an O dangling bond (backed by one Si) with added F near the interface of SiO2 on the polar faces of 4H-SiC, 3.3 Å into the amorphous SiO2 from interface 1, the Si face, (0001), of 4H-SiC against SiO2
functional: HISS
remark: one site in one model; a lower structure may be missing; the passivant doesn't stay bonded at the defect; the defect moves or rebonds away from this site; its depth differs with its charge; the same calculation in HSE06 missed its lab check
(+1/-1) charge transition level above the VBM of 4H-SiC: 1.71 eV
(-1/-2) charge transition level above the VBM of 4H-SiC: 3.49 eV